Computed values

HSEsol predicts that Cu₄GaTaO₈ (I-4m2) has a magnetization M of 0.29 μ_B/atom.